Within PBE0-D3(BJ), gaseous S(OH)2 is found to have a coordination bond length S-O, central atom to ligand of 1.637 Å, an intrinsic atomic orbital (IAO) charge of the central S atom of 0.62 e and a central-atom S charge from Bader charge analysis of 1.12 e.

Within RPBE//PBE0-D3(BJ), the gas-phase reaction Sc2Cl6 → 2 ScCl3 (remark: not checked against measurements) is found to have a dissociation enthalpy ΔH_diss at 298 K of 145.7 kJ/mol.

N2 on NH-precovered Ru(0001) (5.9 NH/nm²) (1.02 nm² cell) was studied in rev-vdW-DF2 (remark: this method missed its lab check on clean surfaces), where its adsorption energy E_ads (negative = bound) equals -0.84 eV and its E_ads − E_ads(clean surface), positive if weaker equals -0.10 eV.

a vdW stack of 6 MoSe2 monolayers in AbA/BcB/CaC/AbA/BcB/CaC registry (sites lettered from the bottom, anions in capitals) was studied in rev-vdW-DF2 with spin-orbit coupling (remark: not checked against measurements), where its ΔV (electrostatic potential averaged over atomic sites, layer 2 − layer 1, counted from the bottom) equals -43.8 mV, its ΔV (electrostatic potential averaged over atomic sites, layer 3 − layer 2, counted from the bottom) equals -54.9 mV, its ΔV (electrostatic potential averaged over atomic sites, layer 4 − layer 3, counted from the bottom) equals -54.8 mV, its ΔV (electrostatic potential averaged over atomic sites, layer 5 − layer 4, counted from the bottom) equals -54.8 mV and its ΔV (electrostatic potential averaged over atomic sites, layer 6 − layer 5, counted from the bottom) equals -63.3 mV.

an unsupported (101) nanosheet comprising 8 cationic layers of orthorhombic Pca21-ZrO2 (polar axis c, in-plane lattice relaxed, with areas as cut, with 1 × (OH⁻ added on the positive face and H⁺ added on the negative face) per 37 Å² cell) was studied in HSE06 on r²SCAN+rVV10 geometries (remark: not checked against measurements; sensitive to the arrangement of H), where its vacuum level difference between the polar faces (positive minus negative) equals -0.04 eV.

Within ωB97M-V//ωB97X-D3(BJ), gaseous W(tBu)Cl5 (name: (tert-butyl)pentachlorotungsten) is found to have a Cl 3p character of the vertically ionized orbital of 36 %, a C 2p character of the vertically ionized orbital of 32 %, a W 5d character of the vertically ionized orbital of 20 %, a H 1s character of the vertically ionized orbital of 8 % and a hole-orbital RMS radius (vertical ionisation) of 2.2 Å.

Within LDA + Landauer transport, Mn substituting for Al at the Σ3 (112)[1-10] symmetric tilt grain boundary in CsCl-type RuAl (2.29 solute atoms per nm²) (remark: the same calculation in r2SCAN missed its lab check on pure metals' clean boundaries; what a magnetic solute adds depends strongly on the functional; the functionals differ on the solute's moment; may not be converged) is found to have a spin-resolved specific resistance (spin up) of 2.16 fΩ m² and an AR_↓ of 1.63 fΩ m².

Within HSE06-D3//r²SCAN+rVV10, N2H4 adsorbed on F-terminated Si(100)-(2×1) with one F per dimer atom (coverage 0.85 per nm², intact) (remark: not checked against measurements) is found to have an adsorption energy (negative if bound) of -0.73 eV.

Within r²SCAN-D4//ωB97X-D3(BJ), the reaction SnBr3I(g) + e⁻ → SnBr2I⁺(g) + Br(g) + 2e⁻ (remark: not checked against measurements) is found to have a minimum energy thermochemically required for the reaction at 0 K of 10.98 eV.

Within r2SCAN, O_i migration in osmium (Os) [P6_3/mmc] (at the highest saddle for diffusion in three dimensions, O next to 4 Os) is found to have a lower local-mode energy ħω_⊥ of oxygen transverse to the path (frozen host) of 82 meV and an upper local-mode energy ħω_⊥ of oxygen transverse to the path (frozen host) of 94 meV.

Within a collision-limit estimate on CCSD(T)//PBE0-D3(BJ), the gas-phase reaction NiCl2(CO) → NiCl2 + CO (remark: not checked against measurements; a ground state's spin is unsure; the program warned about an electronic state) is found to have a log10 k_∞ (s⁻¹), upper bound, 200 °C of 8.7, a log10 k_∞ (s⁻¹), upper bound, 300 °C of 9.9 and a log10 k_∞ (s⁻¹), upper bound, 400 °C of 10.8.

Within PBE0-D3(BJ), the gas-phase reaction GeEt4 → GeEt3 + Et is found to have a BDE at 298 K of 307.9 kJ/mol and a ΔS_rxn at 298 K and 1 bar of 207 J/(mol K).

Within PBEsol, bcc W asymmetric Σ27 35.4° (1 -4 1)/(-11 -4 5) grain boundary with interstitial C (site ranked 41 of 77 from the most stable by a learned potential, 0.78 solute atoms per nm²) (remark: not checked against measurements) is found to have an energy of segregation from the most favorable bulk W site (negative for exothermic segregation) of -0.99 eV.

Tungsten at an interstitial site in m-hafnia (charge +2, atom: W with 7 O at 2.05 to 2.32 Å and 3 Hf at 2.55 to 2.83 Å, part of the defect) was studied in r²SCAN ΔSCF (remark: such values missed their lab check, which had only other elements), where its W 4f binding energy minus that of tungsten substituting for hafnium in charge state +2 equals -4.28 eV, its W 4f BE shift due to initial-state effects, relative to the W-on-Hf defect at q = +2 equals -4.17 eV and its core-hole screening contribution to the W 4f binding-energy shift with respect to substitutional W_Hf with charge +2 equals -0.11 eV.

Within r²SCAN on r²SCAN+rVV10 geometries, a surface Co atom (bonded to 9 Co, and to O of the adsorbate; 0.1 Å above the adsorbate-free surface's top heavy atom; one of 2 alike) beside intact adsorbed acetic acid on bare Co(0001) (coverage 1.19 per nm²) is found to have a ground-state q_Bader(Co) of 0.13 e, a Q_Bader of Co (final state, incl. core-hole charge) of 0.01 e, a ground-state spin moment localized on Co of 1.89 μB and an on-site spin magnetic moment μ_s of Co (XPS final state, with core hole) of 0.55 μB.

Within HSE06 on r²SCAN geometries, an O atom (bonded to 1 In and 2 Ga; 2.64 Å from the defect) at an O vacancy holding one H (charge -1; as H on metal; the missing O was bonded to 2 In and 2 Ga; nearest metals Ga at 2.1 Å, In at 2.4 Å, Ga at 2.4 Å, In at 2.8 Å and In at 3.2 Å) in a-InGaZnO4 (cooling rate 270 K/ps) (remark: such values missed their lab check; a learned potential made the glass; it may ionize in a larger cell; metals trap two of the electrons, and in HSE06 such forms are almost never as stable as charge +1; includes a lasting rearrangement of the glass) is found to have a ¹⁷O quadrupole coupling C_Q (eQV_zz/h) of 5.25 MHz.